First-principles data

At the DFT (r2SCAN) level, the Nb-Co-Rh-In compound NbCoRhIn (space group F$\bar{4}$3m) shows a Nb 4d partial density of states at the Fermi level per eV per Nb atom of 0.29, a Co 3d partial density of states at the Fermi level per eV per Co atom of 0.099, a Rh 4d partial density of states at the Fermi level per eV per Rh atom of 0.090, an In 5s partial density of states at the Fermi level per eV per In atom of 0.001 and an In 5p partial density of states at the Fermi level per eV per In atom of 0.045.
According to DFT (r2SCAN), SrCo2Al9 (space group I41/amd) has a Sr 4d partial density of states at the Fermi level per eV per Sr atom of 0.48, a Co 3d partial density of states at the Fermi level per eV per Co atom of 0.81 and an Al 3p partial density of states at the Fermi level per eV per Al atom of 0.25.
According to DFT (r2SCAN), the Sc-Mg-Ni compound Sc$_{2}$Mg$_{2}$Ni (space group I4/mmm) has a Sc 3d partial density of states at the Fermi level per eV per Sc atom of 0.53 and a Ni 3d partial density of states at the Fermi level per eV per Ni atom of 0.41.
At the DFT (r2SCAN) level, the Sc-Nb-Ru compound Sc$_{5}$NbRu$_{6}$ (space group Immm) shows a Sc 3d partial density of states at the Fermi level per eV per Sc atom of 0.41, a Nb 4d partial density of states at the Fermi level per eV per Nb atom of 0.57 and a Ru 4d partial density of states at the Fermi level per eV per Ru atom of 0.40.
According to DFT (r2SCAN), LaRh3Sb (space group Cmcm) has a La 5d partial density of states at the Fermi level per eV per La atom of 0.35, a La 4f partial density of states at the Fermi level per eV per La atom of 0.070, a Rh 4d partial density of states at the Fermi level per eV per Rh atom of 0.62, a Sb 5s partial density of states at the Fermi level per eV per Sb atom of 0.053 and a Sb 5p partial density of states at the Fermi level per eV per Sb atom of 0.26.
At the DFT (r2SCAN) level, Ba$_{2}$AlIr$_{3}$O$_{12}$ (barium aluminum iridium oxide) (space group R$\bar{3}$m) shows a Ba 5d partial density of states at the Fermi level per eV per Ba atom of 0.031, an Al 3p partial density of states at the Fermi level per eV per Al atom of 0.003, an Ir 5d partial density of states at the Fermi level per eV per Ir atom of 0.31 and an O 2p partial density of states at the Fermi level per eV per O atom of 0.074.
At the DFT (r2SCAN) level, the Fe-Pd-Au compound Fe$_{2}$Pd$_{5}$Au$_{2}$ (space group C2/m) shows a Fe 3d partial density of states at the Fermi level per eV per Fe atom of 0.97, a Pd 4d partial density of states at the Fermi level per eV per Pd atom of 0.35 and an Au 5d partial density of states at the Fermi level per eV per Au atom of 0.13.
According to DFT (r2SCAN), the Ni-Pd-Zn compound Ni$_{2}$Pd$_{2}$Zn$_{3}$ (space group R$\bar{3}$m) has a Ni 3d partial density of states at the Fermi level per eV per Ni atom of 0.95, a Pd 4d partial density of states at the Fermi level per eV per Pd atom of 0.18 and a Zn 3d partial density of states at the Fermi level per eV per Zn atom of 0.010.
According to DFT (r2SCAN), Mg2Zr3Rh3 (space group P63/mcm) has a Zr 4d partial density of states at the Fermi level per eV per Zr atom of 1.06 and a Rh 4d partial density of states at the Fermi level per eV per Rh atom of 0.33.
According to DFT (r2SCAN), ZrFePt6 (space group P4/mmm) has a Zr 4d partial density of states at the Fermi level per eV per Zr atom of 0.13, a Fe 3d partial density of states at the Fermi level per eV per Fe atom of 0.38 and a Pt 5d partial density of states at the Fermi level per eV per Pt atom of 0.52.
At the DFT (r2SCAN) level, B2 ScAu shows a Sc 3d partial density of states at the Fermi level per eV per Sc atom of 0.74 and an Au 5d partial density of states at the Fermi level per eV per Au atom of 0.090.
At the DFT (r2SCAN) level, Ba2ZnIn4Ga3 (space group P-4m2) shows a Ba 5d partial density of states at the Fermi level per eV per Ba atom of 0.29, a Zn 3d partial density of states at the Fermi level per eV per Zn atom of 0.007, an In 5s partial density of states at the Fermi level per eV per In atom of 0.049, an In 5p partial density of states at the Fermi level per eV per In atom of 0.27, a Ga 4s partial density of states at the Fermi level per eV per Ga atom of 0.026 and a Ga 4p partial density of states at the Fermi level per eV per Ga atom of 0.25.
According to r2SCAN+rVV10, ordered Hg$_{0.75}$Zn$_{0.25}$Se (space group I$\bar{4}$2m) has a Hg 5d partial density of states at the Fermi level per eV per Hg atom of 0.001, a Zn 3d partial density of states at the Fermi level per eV per Zn atom of 0.00 and a Se 4p partial density of states at the Fermi level per eV per Se atom of 0.004.
At the DFT (r2SCAN) level, IrPd$_{3}$Ge$_{2}$ (iridium palladium germanide) (space group Ibam) shows an Ir 5d partial density of states at the Fermi level per eV per Ir atom of 0.46, a Pd 4d partial density of states at the Fermi level per eV per Pd atom of 0.27, a Ge 4s partial density of states at the Fermi level per eV per Ge atom of 0.090 and a Ge 4p partial density of states at the Fermi level per eV per Ge atom of 0.25.
At the DFT (r2SCAN) level, the Ti-Ru compound Ti$_{3}$Ru$_{2}$ (space group P4/mmm) shows a Ti 3d partial density of states at the Fermi level per eV per Ti atom of 0.78 and a Ru 4d partial density of states at the Fermi level per eV per Ru atom of 0.15.
According to DFT (r2SCAN), Ag2AuSn4 (space group C2/m) has an Ag 4d partial density of states at the Fermi level per eV per Ag atom of 0.059, an Au 5d partial density of states at the Fermi level per eV per Au atom of 0.11, a Sn 5s partial density of states at the Fermi level per eV per Sn atom of 0.10 and a Sn 5p partial density of states at the Fermi level per eV per Sn atom of 0.40.
At the DFT (r2SCAN) level, the La-Ir-Ag compound La$_{8}$IrAg$_{2}$ (space group C2/m) shows a La 5d partial density of states at the Fermi level per eV per La atom of 0.96, a La 4f partial density of states at the Fermi level per eV per La atom of 0.11, an Ir 5d partial density of states at the Fermi level per eV per Ir atom of 0.33 and an Ag 4d partial density of states at the Fermi level per eV per Ag atom of 0.047.
At the DFT (r2SCAN) level, Ca2Ir12P7 (space group P-3) shows a Ca 3d partial density of states at the Fermi level per eV per Ca atom of 0.20, an Ir 5d partial density of states at the Fermi level per eV per Ir atom of 0.66 and a P 3p partial density of states at the Fermi level per eV per P atom of 0.20.
At the DFT (r2SCAN) level, SmPd2Si (space group Pnma) shows a Sm 5d partial density of states at the Fermi level per eV per Sm atom of 0.55, a Pd 4d partial density of states at the Fermi level per eV per Pd atom of 0.18 and a Si 3p partial density of states at the Fermi level per eV per Si atom of 0.39.
According to DFT (r2SCAN), the Y-Ti-Pd compound YTi$_{2}$Pd$_{9}$ (space group P4/mmm) has an Y 4d partial density of states at the Fermi level per eV per Y atom of 0.12, a Ti 3d partial density of states at the Fermi level per eV per Ti atom of 0.32 and a Pd 4d partial density of states at the Fermi level per eV per Pd atom of 0.031.
According to DFT (r2SCAN), ordered Sr$_{0.5}$Ca$_{0.5}$RuO$_{3}$ (space group Pmc2$_{1}$) has a Sr 4d partial density of states at the Fermi level per eV per Sr atom of 0.025, a Ca 3d partial density of states at the Fermi level per eV per Ca atom of 0.024, a Ru 4d partial density of states at the Fermi level per eV per Ru atom of 0.99 and an O 2p partial density of states at the Fermi level per eV per O atom of 0.14.
At the DFT (r2SCAN) level, HfZr$_{2}$Pd$_{4}$As$_{4}$ (hafnium zirconium palladium arsenide) (space group Pm) shows a Hf 5d partial density of states at the Fermi level per eV per Hf atom of 0.19, a Zr 4d partial density of states at the Fermi level per eV per Zr atom of 0.18, a Pd 4d partial density of states at the Fermi level per eV per Pd atom of 0.062, an As 4s partial density of states at the Fermi level per eV per As atom of 0.004 and an As 4p partial density of states at the Fermi level per eV per As atom of 0.059.
At the DFT (r2SCAN) level, the Sr-Zn-Sn compound SrZnSn (space group P6$_{3}$/mmc) shows a Sr 4d partial density of states at the Fermi level per eV per Sr atom of 0.23, a Zn 3d partial density of states at the Fermi level per eV per Zn atom of 0.001, a Sn 5s partial density of states at the Fermi level per eV per Sn atom of 0.001 and a Sn 5p partial density of states at the Fermi level per eV per Sn atom of 0.058.
According to r2SCAN+rVV10, Y$_{3}$Se$_{4}$ (yttrium selenide) (space group C2/m) has an Y 4d partial density of states at the Fermi level per eV per Y atom of 0.68 and a Se 4p partial density of states at the Fermi level per eV per Se atom of 0.049.
At the DFT (r2SCAN) level, Y4Sn2Ge (space group C2/m) shows an Y 4d partial density of states at the Fermi level per eV per Y atom of 0.69, a Sn 5s partial density of states at the Fermi level per eV per Sn atom of 0.010, a Sn 5p partial density of states at the Fermi level per eV per Sn atom of 0.11, a Ge 4s partial density of states at the Fermi level per eV per Ge atom of 0.008 and a Ge 4p partial density of states at the Fermi level per eV per Ge atom of 0.080.
At the DFT (r2SCAN) level, the Pd-Cu-Al compound PdCuAl$_{3}$ (space group P3m1) shows a Pd 4d partial density of states at the Fermi level per eV per Pd atom of 0.097, a Cu 3d partial density of states at the Fermi level per eV per Cu atom of 0.055 and an Al 3p partial density of states at the Fermi level per eV per Al atom of 0.19.
According to DFT (r2SCAN), Rh4ZnB3 (space group Pmmm) has a Rh 4d partial density of states at the Fermi level per eV per Rh atom of 0.36, a Zn 3d partial density of states at the Fermi level per eV per Zn atom of 0.009 and a B 2p partial density of states at the Fermi level per eV per B atom of 0.14.
According to DFT (r2SCAN), the Cu-Al compound CuAl$_{5}$ (space group P4/mmm) has a Cu 3d partial density of states at the Fermi level per eV per Cu atom of 0.091 and an Al 3p partial density of states at the Fermi level per eV per Al atom of 0.25.
At the r2SCAN+rVV10 level, Ba6AgI5 (space group C2/m) shows an Ag 4d partial density of states at the Fermi level per eV per Ag atom of 0.038, a Ba 5d partial density of states at the Fermi level per eV per Ba atom of 0.86 and an I 5p partial density of states at the Fermi level per eV per I atom of 0.042.
According to DFT (r2SCAN), ZrTiInN (zirconium titanium indium nitride) (space group P$\bar{3}$m1) has a Zr 4d partial density of states at the Fermi level per eV per Zr atom of 0.45, a Ti 3d partial density of states at the Fermi level per eV per Ti atom of 1.03, an In 5s partial density of states at the Fermi level per eV per In atom of 0.013, an In 5p partial density of states at the Fermi level per eV per In atom of 0.12 and a N 2p partial density of states at the Fermi level per eV per N atom of 0.035.
According to DFT (r2SCAN), Y2IrZn (space group P21/m) has an Y 4d partial density of states at the Fermi level per eV per Y atom of 0.95, an Ir 5d partial density of states at the Fermi level per eV per Ir atom of 0.26 and a Zn 3d partial density of states at the Fermi level per eV per Zn atom of 0.009.
At the DFT (r2SCAN) level, ZrNbCu (space group P4/nmm) shows a Zr 4d partial density of states at the Fermi level per eV per Zr atom of 0.99, a Nb 4d partial density of states at the Fermi level per eV per Nb atom of 0.95 and a Cu 3d partial density of states at the Fermi level per eV per Cu atom of 0.083.